a-SiO$_2$, 2.1 –OSiMe3 + 2.1 –OH per nm², recoil ejection of Si(CH3)3 from the surface, COM kick to Si(CH$_3$)$_3$ along the outward normal, 1 Si-O bond to slab, group's Si at depth 2.09 Å from topmost atom, A$_{cell}$ = 1.45 nm², T = 0 K by r²SCAN+rVV10 on r²SCAN geometries (remark: not checked against measurements; a learned potential made the glass) => E$_{removal}$ (neutral Si(CH$_3$)$_3$ to infinite separation, unrelaxed) 6.39 eV
a-Ga-Zn-O (cation ratio Ga:Zn = 2:1), O atom (bonded to 3 Ga and 1 Zn; 3.37 Å from the defect) at interstitial H (charge -1; as a hydroxyl; nearest metals Ga at 2.4 Å, Ga at 2.4 Å, Ga at 2.7 Å, Zn at 2.8 Å and Ga at 3.1 Å) by r²SCAN (remark: not checked against measurements; a learned potential made the glass; metals trap two of the electrons; includes a lasting rearrangement of the glass; without the cell's charged background, about 0.2 eV higher per unit of positive charge; with the core hole its sign may differ) => initial-state O 1s binding energy relative to the average for oxygen in the defect-free film 0.60 eV, ΔE$_B$(O 1s, initial state) with respect to the same site in the defect-free cell 0.28 eV
monoclinic HfO$_2$, In$_\text{Hf}$–F$_\text{O}$ complex, O site, CN = 3 (Hf), d$_{avg}$ = 2.08 Å, M = 1 μB (q = -1), 0 μB (q = -2) by DD-r²SCAN (remark: one charge is never the lowest (negative U); it has rearranged away from the named sites; such values missed their lab check) => lattice relaxation energy in charge state -1, starting from the relaxed structure of charge state -2 2.30 eV
GaN, Vac$_\text{N}$–Mn$_\text{Ga}$ complex, charge +3, spin 2, about Cs symmetry, nucleus: Ga with 4 N at 1.94 to 1.97 Å, 3.34 Å from the atom with the most spin by DD-PBE0 on HSE06 geometries => ⁶⁹Ga quadrupole coupling constant -7.18 MHz, net spin within the atom's Voronoi cell 0.011 electrons